Relaxed structures from a DFT study of one HF molecule in silicon-rich hydrogenated amorphous silicon nitride (SiN:H) with 13% H (modelled as Si52N56H16)

They can include metastable forms, forms that only their symmetry keeps from distorting, and reference structures, such as a clean host or a free molecule. Many lattices were held, and may come from another functional. Learned potentials proposed many of the starting structures, and made any amorphous part.

A cell of the film with one added HF (1 F, 17 H, 56 N and 52 Si atoms), relaxed in r2SCAN+rVV10:
126
Lattice="11.4863 -0.1544 0.0192 -0.1547 11.3908 0.1011 0.0189 0.1016 11.1727" pbc="T T T"
N 4.771 5.622 0.235
Si 7.394 6.943 0.191
Si 5.045 3.874 0.449
Si 2.124 3.254 0.557
H 7.685 5.591 0.694
N 8.948 10.495 0.785
N 1.54 1.658 0.947
Si 0.852 10.066 0.905
H 4.233 10.361 0.94
N -0.058 6.708 1.033
Si 4.738 7.177 1.091
Si 9.42 8.925 1.268
N 6.372 7.632 1.429
N 7.897 1.537 1.511
Si 10.433 5.242 1.721
N 11.082 9.036 1.69
Si 7.978 11.263 1.996
N 4.772 3.465 2.107
N 2.04 3.96 2.091
Si 4.861 10.807 2.206
Si 0.357 7.782 2.324
N 6.536 10.329 2.252
N 1.773 10.675 2.287
H 7.47 3.85 2.506
Si 1.799 0.963 2.599
H 8.236 5.383 2.605
Si 4.821 1.772 2.715
N 8.649 8.455 2.726
Si 6.939 8.69 2.699
N 9.164 5.732 2.828
N 2.001 8.022 2.752
Si 7.753 2.477 2.949
Si 0.522 4.186 2.903
Si 3.507 4.485 2.866
Si 3.397 6.907 2.888
H 8.729 11.227 3.263
N 3.261 1.438 3.541
Si 2.304 9.603 3.514
N 4.05 9.883 3.542
N 6.29 1.877 3.673
Si 9.33 7.19 3.731
N 11.055 7.212 3.785
N 0.527 1.052 3.88
N 9.165 2.331 3.918
Si 10.923 2.317 4.054
N 6.413 8.459 4.316
N 1.154 4.947 4.354
N 4.036 7.283 4.444
H 6.607 5.904 4.726
Si 4.796 8.839 4.686
H 8.921 2.82 4.792
Si 2.682 4.069 4.942
Si 0.416 6.404 4.902
N 1.4 9.903 5.058
Si 6.308 1.083 5.16
H 6.255 10.998 5.155
Si 0.878 0.084 5.326
Si 3.22 1.796 5.288
N 8.687 7.364 5.341
Si 6.984 7.18 5.373
N 11 2.829 5.736
N 1.633 7.279 5.686
F 7.787 3.993 5.758
N 4.827 1.516 5.941
H 7.489 1.503 5.927
Si 3.28 6.717 5.869
N 10.697 5.876 6.089
N 3.184 5.039 6.239
N 2.128 0.867 6.294
Si 1.138 8.73 6.385
N 4.618 9.183 6.386
N 10.966 -0.042 6.451
H 7.629 4.287 6.699
Si 11.24 4.342 6.659
Si 9.824 7.268 6.66
H 5.016 10.062 6.711
N 10.91 8.608 6.85
Si 10.797 1.619 6.927
N 6.393 7.16 7.044
Si 4.721 7.698 7.301
Si 1.9 5.138 7.422
H 7.73 0.015 7.649
Si 5.029 1.437 7.655
H 10.389 4.197 7.842
Si 10.78 10.074 7.834
Si 2.044 1.323 8.005
N 1.918 8.732 7.997
H 5.184 0.018 8.071
N 9.519 1.921 8.061
N 0.547 2.16 8.083
N 6.48 2.238 8.196
N 7.618 4.783 8.185
N 9.01 7.257 8.223
N 3.587 2.125 8.257
H 8.601 4.521 8.314
Si 7.438 6.554 8.301
Si 7.935 1.279 8.378
Si 2.322 7.107 8.589
N 2.16 4.259 8.872
N 4.979 4.583 8.906
N 4.073 7.274 8.9
Si 6.46 3.751 9.014
Si 1.268 9.937 9.101
Si 3.621 3.533 9.215
N 9.593 9.969 9.19
Si 10.803 2.261 9.267
N 1.922 0.198 9.38
Si 9.655 8.188 9.607
Si 5.04 6.141 9.751
N 6.647 6.826 9.796
N 1.259 6.469 9.882
N 11.008 3.778 10.036
N 8.117 1.003 10.07
Si 1.1 4.714 10.139
H 9 5.281 10.254
N 10.825 0.965 10.387
Si 9.302 11.268 10.424
Si 0.246 7.611 10.633
N 1.186 9.12 10.68
N 6.537 3.394 10.767
Si 0.951 0.678 10.853
N 3.675 3.232 10.904
Si 9.61 4.169 11.028
N 8.816 8.012 11.123
Si 7.927 2.382 11.153
H 4.167 8.18 11.245

A cell of the film with one added HF (1 F, 17 H, 56 N and 52 Si atoms), relaxed in r2SCAN+rVV10:
126
Lattice="11.4863 -0.1544 0.0192 -0.1547 11.3908 0.1011 0.0189 0.1016 11.1727" pbc="T T T"
N 4.773 5.58 0.24
Si 7.393 6.892 0.191
Si 5.035 3.825 0.444
Si 2.105 3.231 0.559
H 7.686 5.545 0.709
N 8.943 10.445 0.778
Si 0.853 10.032 0.918
N 1.52 1.631 0.953
N -0.056 6.675 1.041
H 4.225 10.229 1.036
Si 4.743 7.139 1.09
Si 9.42 8.88 1.266
N 6.378 7.589 1.433
N 7.899 1.475 1.482
Si 10.422 5.207 1.716
N 11.082 9.002 1.693
Si 7.986 11.212 2
N 4.759 3.423 2.103
N 2.028 3.938 2.091
Si 4.873 10.756 2.244
Si 0.362 7.751 2.331
N 6.549 10.287 2.287
N 1.777 10.644 2.296
H 7.52 3.813 2.414
Si 1.801 0.934 2.599
H 8.231 5.392 2.588
Si 4.833 1.723 2.726
N 8.654 8.419 2.729
Si 6.944 8.644 2.708
N 9.165 5.7 2.844
N 2.008 7.996 2.76
Si 7.767 2.438 2.882
Si 0.513 4.166 2.898
Si 3.505 4.452 2.856
Si 3.401 6.875 2.889
H 8.764 11.205 3.251
N 3.254 1.417 3.531
Si 2.317 9.575 3.527
N 6.317 1.869 3.649
N 4.057 9.86 3.594
Si 9.337 7.167 3.739
N 11.058 7.195 3.794
N 0.528 1.021 3.882
N 9.166 2.33 3.89
Si 10.935 2.29 4.049
N 1.137 4.937 4.345
N 6.418 8.407 4.328
N 4.04 7.238 4.45
Si 4.8 8.789 4.703
H 8.95 2.845 4.75
H 6.66 5.841 4.78
Si 2.64 4.068 4.927
Si 0.414 6.388 4.909
N 1.404 9.873 5.067
Si 0.886 0.052 5.327
Si 3.176 1.829 5.256
Si 6.362 2.073 5.329
Si 7.001 7.149 5.403
N 8.701 7.343 5.352
N 10.98 2.801 5.733
H 6.884 3.43 5.655
N 1.638 7.25 5.697
H 7.317 1.078 5.873
N 4.787 1.739 5.915
Si 3.288 6.686 5.881
N 10.696 5.845 6.094
N 3.177 5.007 6.235
N 2.145 0.847 6.284
N 10.972 -0.079 6.447
Si 1.145 8.702 6.394
N 4.642 9.147 6.397
Si 11.246 4.312 6.664
Si 9.83 7.24 6.675
H 5.054 10.027 6.708
Si 10.784 1.58 6.919
N 10.921 8.578 6.866
N 6.413 7.136 7.064
Si 4.744 7.664 7.316
Si 1.904 5.105 7.426
Si 4.993 1.416 7.611
H 10.387 4.159 7.839
H 8.429 4.319 7.814
Si 10.779 10.045 7.84
H 7.584 11.336 7.75
H 4.974 11.357 7.919
Si 2.04 1.305 7.992
N 9.502 1.879 8.043
N 1.924 8.704 8.008
N 0.532 2.107 8.08
N 6.47 2.179 8.157
N 7.603 4.737 8.237
N 9.018 7.215 8.228
N 3.567 2.085 8.274
Si 7.459 6.468 8.311
Si 7.921 1.215 8.367
Si 2.33 7.072 8.598
N 2.143 4.217 8.87
N 4.961 4.535 8.915
N 4.08 7.234 8.908
Si 6.454 3.706 8.986
Si 1.268 9.898 9.112
Si 3.607 3.496 9.226
N 9.592 9.925 9.189
Si 10.781 2.225 9.258
N 1.97 0.167 9.403
Si 9.654 8.142 9.609
Si 5.043 6.091 9.754
N 6.652 6.764 9.798
N 1.257 6.436 9.885
H 3.594 0.176 9.963
N 10.992 3.737 10.029
N 8.113 0.957 10.056
Si 1.082 4.678 10.135
F 4.538 0.201 10.202
H 9.002 5.265 10.246
N 10.817 0.916 10.369
Si 9.288 11.219 10.418
Si 0.247 7.578 10.641
N 6.507 3.326 10.749
N 1.193 9.091 10.689
Si 0.925 0.651 10.876
N 3.646 3.207 10.912
Si 9.587 4.143 11.012
Si 7.905 2.337 11.129
N 8.818 7.962 11.126
H 4.174 8.14 11.243

A cell of the film with one added HF (1 F, 17 H, 56 N and 52 Si atoms), relaxed in r2SCAN+rVV10:
126
Lattice="11.4863 -0.1544 0.0192 -0.1547 11.3908 0.1011 0.0189 0.1016 11.1727" pbc="T T T"
H 4.159 8.024 0.089
N 4.775 5.556 0.246
Si 7.403 6.861 0.187
Si 5.047 3.808 0.474
Si 2.111 3.195 0.581
H 7.696 5.512 0.706
N 8.935 10.412 0.751
Si 0.862 10.011 0.927
N 1.536 1.597 0.966
N -0.055 6.659 1.047
H 4.195 10.404 0.972
Si 4.745 7.107 1.097
Si 9.425 8.857 1.259
N 6.384 7.543 1.43
N 7.81 1.423 1.51
Si 10.41 5.206 1.717
N 11.081 8.987 1.699
Si 7.955 11.15 1.955
N 4.78 3.407 2.143
N 2.002 3.884 2.123
N 6.519 10.231 2.238
Si 4.869 10.748 2.245
Si 0.36 7.736 2.337
N 1.775 10.624 2.317
Si 1.826 0.918 2.617
H 7.819 3.726 2.62
H 8.216 5.465 2.55
N 8.649 8.403 2.717
Si 6.938 8.603 2.696
Si 4.867 1.704 2.758
N 9.158 5.704 2.85
N 2.005 7.974 2.764
Si 0.473 4.148 2.909
Si 3.481 4.424 2.875
Si 3.395 6.851 2.893
Si 7.859 2.312 2.982
H 8.715 11.067 3.203
Si 2.316 9.549 3.537
N 3.29 1.399 3.555
N 4.063 9.817 3.555
Si 9.339 7.175 3.747
N 6.348 1.88 3.781
N 11.056 7.193 3.802
N 0.598 1.027 3.932
N 9.232 1.92 3.938
Si 10.945 2.252 4.109
N 1.101 4.937 4.341
N 6.416 8.36 4.305
N 4.03 7.219 4.452
H 6.619 0.562 4.626
H 8.984 1.156 4.578
H 5.503 4.224 4.719
Si 4.812 8.765 4.694
H 6.738 5.834 4.791
Si 2.577 4.075 4.926
Si 0.398 6.384 4.922
N 1.435 9.859 5.091
Si 5.992 2.907 5.156
Si 3.134 1.868 5.268
Si 0.94 0.044 5.363
Si 7.023 7.148 5.407
N 8.716 7.373 5.358
F 6.695 11.222 5.356
N 1.632 7.233 5.708
N 11.018 2.794 5.774
N 4.75 2.01 5.928
H 7.249 3.072 5.902
Si 3.282 6.669 5.887
N 10.686 5.837 6.108
N 3.159 4.99 6.233
N 2.2 0.833 6.325
Si 1.158 8.685 6.413
N 4.674 9.132 6.386
N 11.012 -0.077 6.469
H 5.217 9.96 6.642
Si 11.242 4.311 6.694
Si 9.836 7.241 6.682
N 10.933 8.568 6.869
Si 10.841 1.58 6.963
N 6.421 7.121 7.064
Si 4.75 7.651 7.31
Si 1.91 5.086 7.448
Si 5.042 1.479 7.548
H 7.783 0.018 7.551
H 5.165 0.018 7.667
H 8.435 4.309 7.815
H 10.391 4.164 7.876
Si 10.805 10.028 7.851
N 1.94 8.679 8.021
Si 2.089 1.263 8.052
N 9.55 1.879 8.08
N 0.584 2.102 8.122
N 6.504 2.18 8.18
N 7.611 4.729 8.241
N 9.022 7.208 8.232
Si 7.466 6.457 8.311
Si 7.958 1.23 8.364
N 3.625 2.022 8.353
Si 2.345 7.052 8.61
N 2.175 4.198 8.892
N 4.975 4.507 8.931
N 4.096 7.213 8.909
Si 6.477 3.698 9.012
Si 1.284 9.877 9.128
N 9.606 9.912 9.188
Si 10.823 2.209 9.294
Si 3.63 3.458 9.258
N 1.931 0.13 9.413
Si 9.666 8.127 9.609
Si 5.05 6.067 9.757
N 6.658 6.739 9.801
N 1.277 6.413 9.902
N 8.119 0.937 10.058
N 11.016 3.722 10.067
Si 1.11 4.658 10.157
H 8.985 5.2 10.243
N 10.829 0.902 10.403
Si 9.307 11.206 10.41
Si 0.258 7.556 10.645
N 1.2 9.061 10.704
N 6.522 3.314 10.777
Si 0.954 0.615 10.874
N 3.666 3.176 10.951
Si 9.597 4.111 11.034
N 8.827 7.931 11.124
Si 7.904 2.302 11.159

A cell of the film with one added HF (1 F, 17 H, 56 N and 52 Si atoms), relaxed in r2SCAN+rVV10:
126
Lattice="11.2671 -0.0066 -0.0688 -0.0067 11.2445 -0.048 -0.0685 -0.0476 11.0235" pbc="T T T"
H 11.226 4.354 0.24
Si 9.148 6.766 0.159
H 5.383 8.701 0.259
Si 2.051 0.124 0.58
H 9.599 1.229 0.58
N 2.82 1.639 0.601
N 4.844 5.902 0.588
Si 2.323 7.412 0.616
H 0.604 0.307 0.675
Si 3.491 4.777 0.742
N 7.725 5.977 0.734
Si 0.172 8.442 0.795
Si 8.182 1.146 0.936
H 10.221 10.824 1.174
N 7.522 2.684 1.361
N 2.241 5.818 1.368
N 5.086 0.754 1.5
N 10.065 7.566 1.465
N 3.56 8.182 1.72
N 4.095 3.596 1.917
Si 3.808 1.876 2.006
Si 4.748 6.975 1.955
N 2.37 10.55 2.023
H 0.035 3.882 2.146
N 10.434 10.795 2.175
N 7.761 0.177 2.282
Si 0.703 9.993 2.342
Si 7.285 5.97 2.4
N 6.306 7.402 2.413
Si 6.103 0.267 2.759
Si 3.591 9.544 2.82
Si 7.318 2.956 3.092
N 6.548 4.535 3.051
Si 2.45 5.918 3.088
N 5.404 9.972 3.146
Si 9.011 10.684 3.095
Si 9.433 7.684 3.199
Si 4.851 4.444 3.287
N 4.164 6.011 3.282
N 8.349 9.076 3.345
N 8.637 6.161 3.353
Si 6.612 8.701 3.477
Si 0.414 3.857 3.565
H 0.696 9.259 3.593
N 3.328 1.496 3.715
N 6.143 1.751 3.741
N 2.008 4.424 3.783
H 1.15 11.201 3.927
N 1.647 7.082 4.041
N 8.794 3.156 4.096
N 0.247 2.285 4.227
Si 1.678 1.25 4.402
N 10.801 5.006 4.416
Si 9.086 4.891 4.454
N 9.38 0.331 4.577
Si 4.761 2.015 4.749
N 10.375 7.701 4.675
N 4.497 3.725 4.815
Si 2.341 8.519 4.817
Si 9.94 1.932 4.909
Si 0.281 6.477 4.953
H 5.668 7.272 5.018
N 6.333 8.045 5.01
Si 2.874 4.235 5.282
H 8.472 5.201 5.762
N 1.068 9.419 5.751
Si 9.017 10.55 5.876
Si 10.595 8.852 5.972
N 7.239 10.468 6.045
N 1.811 1.068 6.107
N 3.349 7.798 6.115
N 5.092 1.336 6.344
H 7.646 1.738 6.257
Si 6.412 8.979 6.429
Si 2.654 6.248 6.588
N 0.893 6.463 6.553
Si 1.658 10.721 6.743
Si 6.708 0.736 6.814
N 10.235 1.96 6.779
Si 2.139 2.666 6.759
H 10.287 4.57 6.806
H 8.023 7.395 6.963
Si 4.158 8.88 7.217
N 3.197 10.316 7.443
Si 4.218 2.274 7.538
N 7.401 8.033 7.461
Si 10.203 0.291 7.571
Si 10.699 3.43 7.619
N 10.323 8.186 7.652
H 7.541 3.498 7.897
N 1.166 3.449 7.979
N 0.47 10.82 7.999
H 5.074 3.36 8.069
Si 0.372 7.099 8.076
N 2.934 5.887 8.281
H 5.817 5.912 8.589
N 1.551 8.198 8.664
N 4.273 8.234 8.837
N 9.135 10.713 8.761
N 3.361 1.479 8.859
Si 7.829 0.593 9.034
Si 1.857 4.713 8.982
Si 3.44 11.03 8.988
Si 8.202 2.933 9.11
Si 7.141 7.747 9.101
Si 9.63 9.038 9.123
N 9.844 3.63 9.174
N 0.425 5.74 9.258
N 6.515 6.146 9.296
Si 2.902 7.348 9.319
Si 0.963 9.699 9.272
N 4.938 10.71 9.743
F 11.083 1.543 9.846
H 10.602 2.416 9.776
Si 5.413 9.039 9.864
N 8.621 7.901 9.958
N 2.243 10.469 10.097
Si 10.447 5.012 10.174
N 10.94 9.224 10.247
Si 3.494 2.416 10.284
N 2.853 4.017 10.278
N 5.233 2.307 10.459
N 7.224 0.389 10.664
Si 6.273 5.45 10.828
Si 5.547 0.652 10.876
Si 6.652 3.237 10.905

A cell of the film with one added HF (1 F, 17 H, 56 N and 52 Si atoms), relaxed in r2SCAN+rVV10:
126
Lattice="10.9977 -0.0205 -0.093 -0.0211 11.4647 -0.0557 -0.0921 -0.0551 11.6884" pbc="T T T"
N 9.827 7.184 -0.099
N 7.199 10.761 -0.036
Si 1.988 4.706 0.111
N 1.182 1.115 0.299
Si 5.151 3.737 0.304
N 2.971 8.427 0.262
Si 8.83 11.134 0.363
Si 5.829 11.38 0.82
N 8.828 1.359 0.917
Si 7.417 5.646 0.897
Si 7.762 2.757 0.986
Si 8.791 8.186 0.957
Si 4.547 8.561 0.955
H 4.408 2.711 1.074
N 8.639 4.286 1.063
Si 1.524 8.293 1.228
N 0.935 9.938 1.213
N 5.741 5.122 1.28
N 3.01 4.779 1.635
N 9.267 9.8 1.573
N 4.876 10.147 1.621
Si 1.071 1.54 1.965
N 7.983 6.96 1.983
N 0.743 3.291 2.098
Si 10.13 4.111 2.138
Si 4.424 5.751 2.195
N 4.306 7.497 2.332
Si 10.745 10.243 2.345
N 10.841 0.498 2.55
N 6.864 2.609 2.526
Si 9.39 1.326 2.565
Si 6.599 0.93 2.869
Si 2.176 3.917 2.929
N 10.257 5.669 2.86
N 1.584 7.734 2.853
Si 4.248 10.906 3.074
N 9.474 2.927 3.187
N 8.202 0.464 3.4
Si 8.663 6.237 3.418
Si 2.696 1.119 3.586
Si 3.152 8.083 3.571
Si 0.668 6.446 3.69
H -0.046 9.599 3.732
Si 7.893 3.28 3.781
N 7.53 4.95 3.905
N 4.581 5.407 3.872
N 3.045 2.789 4.038
N 1.77 5.172 3.972
N 3.526 9.666 4.027
N 5.496 0.321 4.086
H 6.682 8.264 4.497
Si 6.01 5.109 4.782
Si 3.157 5.657 4.823
N 8.953 7.151 4.882
N 2.27 0.325 5.128
Si 8.433 0.757 5.064
N 2.962 7.298 5.106
N 7.896 2.405 5.282
H 9.844 0.604 5.436
N 5.515 3.605 5.512
Si 3.8 3.2 5.612
Si 10.526 6.568 5.587
Si 7.408 7.574 5.593
Si 3.071 10.331 5.569
H 9.483 9.597 5.748
N 7.419 11.018 5.71
Si 5.825 0.076 5.801
H 10.203 5.17 5.996
H -0.056 10.621 6.027
N 6.436 6.224 6.06
H 0.649 2.15 6.165
N 3.24 4.734 6.201
Si 6.724 2.847 6.445
Si 1.789 1.276 6.512
N 4.535 10.617 6.457
Si 2.213 7.669 6.61
N 2.079 9.367 6.623
Si 8.413 10.035 6.633
N 6.057 1.39 6.935
N 3.226 2.172 6.91
N 0.568 7.183 6.968
N 7.599 8.561 6.982
Si 0.641 10.206 7.229
N 7.092 3.989 7.707
Si 3.926 5.333 7.65
Si 6.25 5.538 7.668
N 1.406 0.201 7.833
N 3.255 6.935 7.793
N 8.866 11.025 7.99
H 8.232 0.321 8.213
H 8.002 3.962 8.166
Si 4.564 10.509 8.234
N 10.673 9.283 8.315
Si 6.895 8.333 8.502
Si 5.601 1.142 8.579
Si 3.636 2.459 8.605
Si 0.011 7.599 8.58
H 1.715 4.459 8.69
H 9.769 6.804 8.716
N 5.228 8.921 8.675
F 0.772 4.679 8.758
N 3.393 4.163 8.857
N 6.8 6.657 8.936
Si 3.982 7.762 9.119
Si 2.465 11.415 9.119
Si 9.403 10.042 9.288
H 6.786 1.288 9.463
N 2.644 1.615 9.745
N 7.952 9.058 9.657
H 0.155 2.51 10.037
N 1.002 7.508 10.012
N 4.485 6.354 10.123
Si 2.3 8.67 10.342
N 1.759 10.342 10.272
Si 3.707 4.849 10.439
H 6.76 2.87 10.477
Si 6.129 6.589 10.632
H 9.206 7.002 10.722
Si 1.414 2.332 10.813
N 9.943 10.774 10.784
Si 7.206 9.05 11.239
N 6.504 2.885 11.457
Si 0.422 6.75 11.515
N 5.743 8.164 11.468
Si 0.646 10.889 11.472
H 4.89 0.566 11.584

A cell of the film with one added HF (1 F, 17 H, 56 N and 52 Si atoms), relaxed in r2SCAN+rVV10:
126
Lattice="10.9977 -0.0205 -0.093 -0.0211 11.4647 -0.0557 -0.0921 -0.0551 11.6884" pbc="T T T"
N 9.82 7.195 -0.1
N 7.197 10.767 -0.039
Si 2.02 4.719 0.115
N 1.162 1.13 0.274
Si 5.158 3.735 0.31
N 2.968 8.424 0.262
Si 8.826 11.143 0.357
Si 5.826 11.385 0.816
N 8.835 1.362 0.917
Si 7.417 5.648 0.898
Si 7.767 2.759 0.977
Si 8.783 8.193 0.96
Si 4.547 8.562 0.953
H 4.416 2.713 1.09
N 8.643 4.289 1.063
Si 1.525 8.299 1.229
N 0.934 9.946 1.205
N 5.747 5.121 1.287
N 3.015 4.784 1.639
N 9.267 9.807 1.567
N 4.872 10.149 1.615
Si 1.067 1.548 1.953
N 7.983 6.964 1.985
N 0.743 3.298 2.087
Si 10.127 4.114 2.139
Si 4.432 5.753 2.199
N 4.306 7.498 2.332
Si 10.744 10.25 2.339
N 10.842 0.504 2.542
N 6.87 2.609 2.522
Si 9.388 1.329 2.566
Si 6.598 0.931 2.865
Si 2.175 3.918 2.929
N 10.256 5.672 2.86
N 1.581 7.736 2.851
Si 4.245 10.905 3.069
N 9.477 2.929 3.191
N 8.202 0.462 3.397
Si 8.661 6.237 3.419
Si 2.693 1.118 3.578
Si 3.151 8.08 3.571
Si 0.668 6.447 3.689
H -0.046 9.604 3.724
Si 7.893 3.279 3.782
N 7.53 4.95 3.903
N 4.581 5.409 3.875
N 3.04 2.787 4.033
N 1.769 5.174 3.97
N 3.52 9.664 4.02
N 5.493 0.32 4.08
H 6.685 8.261 4.5
Si 6.011 5.106 4.783
Si 3.157 5.654 4.827
N 8.955 7.149 4.884
N 2.262 0.322 5.119
Si 8.425 0.755 5.062
N 2.958 7.296 5.108
N 7.889 2.402 5.281
H 9.836 0.603 5.436
N 5.513 3.6 5.503
Si 3.799 3.197 5.609
Si 10.522 6.564 5.585
Si 7.408 7.569 5.596
Si 3.06 10.325 5.561
H 9.481 9.595 5.749
N 7.413 11.009 5.699
Si 5.819 0.069 5.796
H 10.202 5.16 5.981
H -0.068 10.64 6.029
N 6.439 6.219 6.06
H 0.651 2.147 6.169
N 3.232 4.726 6.2
Si 6.715 2.842 6.45
N 4.526 10.606 6.446
Si 1.794 1.274 6.508
Si 2.208 7.662 6.615
N 2.058 9.361 6.611
Si 8.407 10.035 6.63
N 6.055 1.377 6.93
N 3.232 2.161 6.902
N 0.563 7.157 6.983
N 7.602 8.558 6.984
Si 0.632 10.213 7.224
N 7.06 3.983 7.708
Si 3.91 5.316 7.659
Si 6.233 5.534 7.668
N 1.408 0.201 7.833
N 3.239 6.925 7.799
N 8.864 11.028 7.982
H 8.269 0.357 8.203
Si 4.568 10.494 8.223
H 7.88 3.857 8.301
N 10.667 9.288 8.312
Si 6.894 8.324 8.501
Si 5.603 1.118 8.577
Si 3.659 2.447 8.595
Si 0.001 7.613 8.58
H 9.77 6.797 8.724
N 5.225 8.905 8.667
N 3.48 4.13 8.867
N 6.802 6.651 8.939
Si 3.982 7.748 9.116
Si 2.476 11.396 9.111
Si 9.392 10.048 9.282
H 6.772 1.251 9.475
F 8.937 2.552 9.595
N 2.669 1.593 9.742
N 7.949 9.059 9.656
H 9.88 2.488 9.762
H 0.279 2.619 9.976
N 0.997 7.497 10.007
N 4.484 6.354 10.132
Si 2.303 8.661 10.339
N 1.758 10.333 10.267
Si 3.728 4.832 10.426
H 6.785 2.875 10.483
Si 6.129 6.589 10.632
H 9.196 7.008 10.724
Si 1.508 2.338 10.83
N 9.94 10.782 10.775
Si 7.202 9.055 11.238
N 6.503 2.88 11.457
Si 0.412 6.759 11.519
N 5.741 8.167 11.467
Si 0.641 10.888 11.459
H 4.885 0.567 11.58

A cell of the film with one added HF (1 F, 17 H, 56 N and 52 Si atoms), relaxed in r2SCAN+rVV10:
126
Lattice="11.427 0.189 -0.0512 0.1882 11.3242 -0.0172 -0.0513 -0.0174 10.9623" pbc="T T T"
Si 4.641 7.597 0.074
N 8.711 6.053 0.184
Si 8.211 1.479 0.28
Si 3.296 2.588 0.268
N 8.809 8.896 0.317
Si 0.965 10.745 0.287
H 0.287 3.401 0.443
N 0.66 5.679 0.398
Si 5.481 0.418 0.785
Si 8.69 4.449 0.808
Si 2.349 5.755 0.803
N 6.59 1.735 1.046
N 11.348 9.656 0.974
N 3.778 1.019 1.136
N 3.164 4.14 1.192
Si 8.724 7.41 1.247
Si 8.377 10.233 1.367
N 6.611 10.3 1.413
Si 6.323 5.931 1.49
H 3.605 9.927 1.52
N 8.878 0.492 1.557
N 7.149 4.438 1.594
N 4.704 8.24 1.701
Si 2.769 11.114 1.655
Si 11.151 5.735 1.859
N 9.945 4.484 1.964
N 7.207 7.359 1.991
N 10.274 7.261 2.087
Si 6.245 8.804 2.24
Si 6.735 2.93 2.323
N 2.384 6.715 2.32
N 4.957 5.766 2.507
Si 10.699 8.902 2.469
Si 4.067 4.336 2.694
Si 3.986 7.148 2.81
N 9.076 9.523 2.803
N 8.273 2.609 3.234
N 5.259 3.163 3.241
Si 8.979 0.991 3.3
N 2.119 11.077 3.306
Si 1.464 5.722 3.432
Si 9.266 4.075 3.516
H 3.981 1.215 3.614
N 10.681 0.979 3.781
N 2.834 4.715 3.9
N 0.185 9.038 3.934
N 6.544 9.154 3.919
H 8.4 5.144 4.033
Si 0.602 10.737 4.095
Si 2.72 0.921 4.284
Si 8.199 9.644 4.27
N 1.652 2.26 4.401
N 4.199 7.665 4.42
N 10.644 3.904 4.525
N 8.294 11.379 4.578
Si 11.382 2.337 4.662
N 0.536 6.271 4.842
Si 5.432 2.819 4.973
H 4.169 6.825 5.011
H 5.877 1.418 5.079
Si 2.504 3.618 5.119
Si 5.319 8.845 5.056
Si 0.547 7.942 5.319
H 0.892 10.861 5.534
H 6.448 3.714 5.565
N 3.931 2.997 5.827
Si 11.352 5.04 5.758
N 3.073 0.441 5.897
Si 3.91 10.245 6.178
Si 8.042 0.335 6.332
N 1.433 4.173 6.309
F 7.878 5.473 6.325
Si 9.12 8.762 6.298
N 11.218 2.131 6.371
H 4.995 5.98 6.366
N 10.799 8.356 6.514
N 5.933 8.345 6.623
Si 2.396 8.653 6.649
Si 3.21 1.817 6.903
H 8.355 7.65 6.859
N 8.885 10.246 7.139
Si 9.73 1.834 7.188
H 7.605 5.224 7.216
N 6.559 0.134 7.332
Si 1.123 2.728 7.28
Si 4.987 7.048 7.408
N 3.309 7.481 7.698
Si 6.145 9.768 7.65
N 1.429 9.63 7.836
N 4.512 10.233 7.807
H 11.216 0.29 7.928
N 9.157 3.279 7.948
Si 11.516 8.763 8.035
Si 10.525 4.399 8.065
N 10.359 0.695 8.324
N 3.913 1.584 8.408
Si 9.445 10.787 8.701
N 0.479 3.247 8.809
H 3.649 4.77 8.757
N 4.601 4.42 8.87
N 7.35 5.055 8.924
N 0.854 7.225 8.92
H 6.792 9.276 8.884
Si 6.607 0.73 8.968
N 6.458 2.442 9.023
N 10.129 5.729 9.046
H 8.129 7.548 9.027
Si 7.876 3.406 9.109
Si 4.08 11.289 9.068
Si 5.728 5.68 9.219
N 10.404 9.463 9.165
Si 2.5 7.649 9.25
Si 4.745 2.784 9.368
Si 8.535 6.211 9.457
Si 2.191 9.926 9.474
N 8.119 0.366 9.788
H 10.908 1.014 9.848
N 5.344 0.116 10.027
Si 11.241 6.677 10.021
H 4.815 8.67 10.076
Si 0.856 2.494 10.432
N 3.099 6.77 10.618
N 0.113 0.943 10.726
N 8.628 3.071 10.694
Si 10.383 8.748 10.708
N 5.758 6.329 10.826
